DFT results

1. ScNi$_{2}$Ag [P4/mmm, #123]: SevenNet-l3i5 (machine-learned potential) B$_{0}$ 131 GPa
2. NaPb4B3N6 [Im-3m]: HISS v$_{L}$ (polycrystal) 4.361 km/s, polycrystalline transverse sound velocity 2.368 km/s, Debye temperature Θ$_{D}$ from the average sound velocity 316.8 K
3. TiRuO$_{3}$ [P2$_{1}$/m, #11], Sn incorporated on the Ti sublattice, 1 in 8: DFT-r2SCAN unit-cell parameter a 5.473 Å, lattice parameter b 3.163 Å, cell parameter along the c axis 7.106 Å, average distance from the impurity site to the 7 nearest atoms 2.212 Å, ΔV/V (per-atom volumes) 1.631 %
4. SrPd3CuB [P6/mmm], neutral Pd vacancy, 36-atom cell, from the pure elements: DFT-HSE06 (remark: doubtful: it includes the strain energy of another functional's geometry) energy of formation 2.45 eV
5. SnGeSi$_{4}$ [I-4m2, #119]: DFT-PBEsol (remark: doubtful: the gap is so narrow that the bands may be inverted) electron band mass 0.26 m_e
6. CaPd$_{3}$Ti$_{4}$O$_{12}$ [Im-3, #204], vanadium incorporated on the Ti sublattice, 1 in 8: AM05+U+SOC cell spin magnetic moment 1.003 μ_B, largest local magnetic moment (spin contribution) 1.029 μ_B, highest atom-resolved orbital moment m$_{L}$ in absolute value 0.757 μ_B
7. CoPdNi2 [P3m1], (11-20) surface, 6.4 Å film: EAM (force field) surface energy σ 1.85 J/m²
8. Sc$_{4}$Zn [I4/mmm, #139], Li incorporated on the Zn sublattice, 1 in 5: optPBE-vdW substitution energy 0.99 eV
9. pseudobrookite-type Al$_{2}$TiO$_{5}$: GW (G0W0 from r²SCAN) calculated largest energy gap near the Fermi level 5.661 eV, calculated E$_{LUMO}$ − E$_{HOMO}$ 5.661 eV
10. Ti$_{2}$Nb$_{6}$GaB$_{7}$ [Fmm2, #42], middle pair: DFT-HSE06 N(E) within ~0.4 eV of E$_{F}$ 0.235 states/eV per atom
11. Mn$_{2}$Au$_{3}$Al [P4mm, #99], (110) face, 4.8 Å film: DFT-HSE06 calculated E$_{g}$ 0.00 eV
12. LuAlHF5 [I4mm]: PBEsol+D3(BJ) m$_{h}$* (harmonic average over directions) 7.468 m_e
13. Rb2PdF5 [P4/mmm], O substituting for F (6-fold site), 1 in 20: TM (remark: doubtful: it includes the strain energy of another functional's geometry) substitution energy 2.10 eV
14. Sc$_{4}$Si$_{2}$TeSe [P2/m, #10]: DFT-r2SCAN calculated E$_{g}$ 0.00 eV
15. Sc$_{2}$ZrZn [P4/mmm, #123], (110) face, 6.8 Å film: DFT-r2SCAN work function Φ 3.47 eV
16. Ti$_{4}$Fe [I4/m, #87], (101) face, 11.0 Å film: rev-vdW-DF2 work function Φ 3.50 eV